Compound  Space group  System  Functional  Remark  Result  expt.
Ga3In4N7  I-4m2, no. 119  -  LAK  -  computed widest gap near the Fermi level 0.844 eV; computed gap between filled and empty levels 0.844 eV  -
AgLaBaS3  Cmcm, no. 63  chlorine on the sulfur site (5-fold site), on 1 of 18 sublattice sites  HSE06  -  computed widest gap near the Fermi level 2.549 eV; computed gap between filled and empty levels 0.000 eV  -
TlYNa2Br6  R3, no. 146  neutral yttrium on the sodium site (site 2 of 2), 40-atom simulation cell  DD-RSH-CAM  -  computed widest gap near the Fermi level 4.622 eV  -
ZnC2O4  P21/c  -  rVV10  -  computed widest gap near the Fermi level 3.230 eV; computed gap between filled and empty levels 3.230 eV  -
LaTaN2O  Pmc21  P substituting for N (4-fold site), 1 in 16  r²SCAN  -  computed widest gap near the Fermi level 1.169 eV; computed gap between filled and empty levels 1.169 eV  undoped LaTaN2O (phase not stated): optical gap 2.0 eV (powder, diffuse reflectance onset)
gamma-magnesium orthogermanate  -  -  HISS  -  computed widest gap near the Fermi level 6.613 eV; computed gap between filled and empty levels 6.613 eV  Mg2GeO4 (spinel, Fd-3m): optical gap 5.1 eV (film, spectroscopic ellipsometry)
RuLaBa2O6  R-3, no. 148  yttrium on the barium site, on 1 of 6 sublattice sites  HSE06  not the ground state; doubtful  computed widest gap near the Fermi level 1.229 eV  -
NbLa3O7  C222_1, no. 20  tungsten on the niobium site, on 1 of 4 sublattice sites  r2SCAN+D3(BJ)  -  computed widest gap near the Fermi level 2.785 eV; computed gap between filled and empty levels 0.363 eV  undoped NbLa3O7 (phase not stated): band gap 3.9 eV (powder)
CuY3SiSe7  P6_3, no. 173  -  r2SCANh  -  computed widest gap near the Fermi level 2.457 eV; computed gap between filled and empty levels 2.457 eV  -
Ge3Si  P3  Sb substituting for Si (site 1 of 3), 16.7% Sb  HSE06  -  computed widest gap near the Fermi level 0.448 eV; computed gap between filled and empty levels 0.000 eV  -
CuAu-ordered copper indium sulfide  P-4m2, no. 115  antimony on the indium site, x_Sb = 6.25%  r²SCAN  -  computed widest gap near the Fermi level 0.489 eV; computed gap between filled and empty levels 0.489 eV  undoped CuInS2 (chalcopyrite, I-42d): band gap 1.53 eV
ordered In0.375Ga0.625Se0.5S0.5  P1, no. 1  -  SCAN0  -  computed widest gap near the Fermi level 2.641 eV; computed gap between filled and empty levels 2.641 eV  -
cobalt phosphosulfide  Pmn2_1, no. 31  neutral cobalt on the sulfur site, 24-atom simulation cell  HSE06  doubtful: the run may have ended in a false, metastable or unconverged electronic or spin state  computed widest gap near the Fermi level 0.819 eV; computed gap between filled and empty levels 0.819 eV; net spin moment of the cell 1 μB; largest spin moment on one atom 1.773 μB  undoped CoPS (pyrite-type derivative, tetragonal): band gap 0.4 eV (298 K)
Lu2BaO4  Fd-3m, no. 227  -  HSE06  -  computed widest gap near the Fermi level 4.437 eV; computed gap between filled and empty levels 4.437 eV  -
GaIn5P5As  P3m1, no. 156  -  r2SCAN0  -  computed widest gap near the Fermi level 1.761 eV; computed gap between filled and empty levels 1.761 eV  -
lithium manganese borate  P-6, no. 174  -  DSH  not the ground state  computed widest gap near the Fermi level 5.932 eV; computed gap between filled and empty levels 5.932 eV; largest spin moment on one atom 4.441 μB  -
CuLa3SiSe7  P6_3, no. 173  arsenic on the selenium site (site 2 of 3), on 1 of 14 sublattice sites  PBEsol  -  computed widest gap near the Fermi level 1.058 eV; computed gap between filled and empty levels 0.000 eV  -
InAgSiSe4  I-4, no. 82  hafnium on the indium site, on 1 of 5 sublattice sites  HSE06  -  computed widest gap near the Fermi level 1.728 eV; computed gap between filled and empty levels 0.597 eV; net spin moment of the cell 1 μB; largest spin moment on one atom 0.544 μB  -
ordered Mg0.125Cd0.875S0.5Se0.5  P1, no. 1  neutral magnesium interstitial, 32-atom simulation cell  HSE06  -  computed widest gap near the Fermi level 1.200 eV; computed gap between filled and empty levels 0.572 eV  -
ordered Cd0.5Zn0.5Se0.25Te0.75  Pm, no. 6  neutral cadmium monovacancy (next to 2 Se and 2 Te), 32-atom simulation cell  HSE06  doubtful: the run may have ended in a false, metastable or unconverged electronic or spin state  computed widest gap near the Fermi level 1.741 eV; computed gap between filled and empty levels 0.000 eV  -
wurtz-stannite CdAg2GeS4  -  vanadium on the silver site, on 1 of 8 sublattice sites  BEEF-vdW  -  computed widest gap near the Fermi level 0.494 eV; computed gap between filled and empty levels 0.000 eV  undoped CdAg2GeS4 (orthorhombic, Pna2_1, Pna21): band gap 2.32 eV
ScSeCl  -  neutral chlorine on the selenium site in a sheet, 36-atom simulation cell  HSE06  -  computed widest gap near the Fermi level 2.409 eV; computed gap between filled and empty levels 0.000 eV  -
ordered Mg0.125Zn0.875S0.625Te0.375  Cm, no. 8  -  HSE06  -  computed widest gap near the Fermi level 1.934 eV; computed gap between filled and empty levels 1.934 eV  -
HfSr3Ge2O9  P-3m1, no. 164  bismuth on the germanium site, on 1 of 6 sublattice sites  r2SCAN+D3(BJ)-ATM  -  computed widest gap near the Fermi level 2.299 eV; computed gap between filled and empty levels 0.000 eV  -